DFT results

Task: estimate the PBEsol+SOC result for PuWC2 (space group Pnma).
Answer: density of states within about 0.4 eV of the Fermi energy 1.088 states/eV per atom, maximum site-projected spin moment 3.113 Bohr magnetons and largest orbital moment magnitude on any atom 1.894 Bohr magnetons

Q: What does SOGGA11 give for a Hf substitutional on Sc (Hf_Sc) in Sc₂PdAu (space group P4/mmm) (substitution level 1/16)?
A: The density of states within about 0.4 eV of the Fermi energy is 0.721 states/eV per atom.

Q: What does PBEsol give for Ti₃VCN₃ (space group R3m)?
A: The density of states within about 0.4 eV of the Fermi energy is 0.422 states/eV per atom.

Task: estimate the SG4 result for a Nb substitutional on Mo (Nb_Mo) (next to 8 Mo and 4 Ni) in Mo₆PtNi (space group P4/mmm) (substitution level 1/24).
Answer: density of states within about 0.4 eV of the Fermi energy 0.919 states/eV per atom

Q: What does r2SCAN give for a neutral Te vacancy (V_Te) (5-fold site) in plutonium ditelluride (space group P4/nmm) (calculated in a cell of 24 atoms)?
A: The density of states within about 0.4 eV of the Fermi energy is 0.925 states/eV per atom, the spin polarization around the Fermi energy is 86.78 %, the total spin moment ms of the cell is 42.2 Bohr magnetons and the maximum site-projected spin moment is 5.171 Bohr magnetons.

Task: estimate the PBEsol result for a neutral Ni vacancy (V_Ni) in SrNi₂Si₂ (space group I4/mmm) (calculated in a cell of 25 atoms).
Answer: density of states within about 0.4 eV of the Fermi energy 0.594 states/eV per atom

Q: What does MS0 give for a neutral Ti vacancy in TiSi4TaC6 (space group P3m1) (48-atom cell)?
A: The density of states within about 0.4 eV of the Fermi energy is 0.213 states/eV per atom.

Q: What does PBEsol give for WAl₄ (space group Cm)?
A: The density of states within about 0.4 eV of the Fermi energy is 0.336 states/eV per atom.

Task: estimate the r2SCAN result for an Au substitutional on Cu (Au_Cu) (next to 3 Cu and 9 Pt) in Pt₂Cu (space group P3m1) (substitution level 1/12).
Answer: density of states within about 0.4 eV of the Fermi energy 0.778 states/eV per atom

Q: What does HSE12s give for a neutral Se vacancy (V_Se) (next to 2 Mo and 1 Sn) in SnMoSe₄ (space group Cm) (calculated in a cell of 36 atoms)?
A: The density of states within about 0.4 eV of the Fermi energy is 0.294 states/eV per atom.

Task: estimate the r2SCAN+SOC result for Ti2TaNbN4 (space group I4/mmm).
Answer: density of states within about 0.4 eV of the Fermi energy 0.437 states/eV per atom

Q: What does LDA give for Ba₃YHf₂O₉ (space group P3̄m1)?
A: The density of states within about 0.4 eV of the Fermi energy is 0.666 states/eV per atom.

Q: What does r2SCAN give for a Ca substitutional on Nb (Ca_Nb) in NbRh₃ (space group Pm3̄m) (12.5% Ca doping)?
A: The density of states within about 0.4 eV of the Fermi energy is 0.649 states/eV per atom.

Task: estimate the HSE06 result for RhPt₈ (space group I4/mmm).
Answer: density of states within about 0.4 eV of the Fermi energy 1.236 states/eV per atom

Q: What does PBEsol give for a neutral Sc vacancy (V_Sc) (13-fold site) in Sc₃PtC (space group Imma) (calculated in a cell of 30 atoms) (remark: doubtful: a label or description may not fit the structure that was computed)?
A: The density of states within about 0.4 eV of the Fermi energy is 0.769 states/eV per atom.

Q: What does r2SCAN+SOC give for Sc4Pt2AgZn (space group R-3m)?
A: The density of states within about 0.4 eV of the Fermi energy is 0.580 states/eV per atom.